Calculated properties

Within r2SCAN+U, barium monoferrite in P6<sub>3</sub>22 is found to have a V<sub>zz</sub>(Ba) of -16.9 ×10²¹ V/m², a η of the EFG at Ba of 0.00, a magnitude of e²qQ/h at the Ba site of 96.6 MHz, a highest-frequency Ba NQR line of 48.3 MHz, a V<sub>zz</sub>(Fe) of 2.73 ×10²¹ V/m² and a η of the EFG at Fe of 0.00. C<sub>11</sub>H<sub>13</sub>NO in P2<sub>1</sub> was studied in r2SCAN+rVV10, where its V<sub>zz</sub>(O) equals -13.4 ×10²¹ V/m², its η of the EFG at O equals 0.53, its magnitude of e²qQ/h at the O site equals 8.31 MHz, its highest-frequency O NQR line equals 2.37 MHz, its V<sub>zz</sub>(N) equals -6.14 ×10²¹ V/m² and its η of the EFG at N equals 0.30. Within r2SCAN+rVV10, InBi<sub>4</sub> in C2/m is found to have a V<sub>zz</sub>(In) of 3.57 ×10²¹ V/m², a η of the EFG at In of 0.85, a magnitude of e²qQ/h at the In site of 66.6 MHz and a highest-frequency In NQR line of 10.4 MHz. LaP<sub>7</sub> in P2<sub>1</sub>/c was studied in r²SCAN, where its V<sub>zz</sub>(La) equals 5.48 ×10²¹ V/m², its η of the EFG at La equals 0.74, its magnitude of e²qQ/h at the La site equals 27.3 MHz and its highest-frequency La NQR line equals 5.51 MHz.